Simulation summary

Within r2SCAN meta-GGA, O-site N (N_O) in m-hafnium dioxide (at the O site with 3 Hf neighbors (average distance 2.08 Å), spin moment 1 μB in the 0 charge state and 0 μB in the -1 charge state, with the -1 charge state in a metastable structure) (remark: one charge is never the lowest (negative U); the host also self-traps holes; such barriers missed their lab check, and real ones can be far lower) is found to have a Marcus barrier for valence-band hole capture by the -1 charge state of 0.03 eV.

Within r2SCAN meta-GGA, Zn at a substitutional site paired with a Fe interstitial (Zn_Si–Fe_i) in c-elemental silicon (μ_tot(q = 0) = 4 μB, μ_tot(q = -1) = 3 μB) (remark: such barriers missed their lab check, and real ones can be far lower) is found to have a ΔE_b for e⁻ capture (Marcus), initial charge state 0 of 0.16 eV and a Marcus barrier for valence-band hole capture by the -1 charge state of 0.66 eV.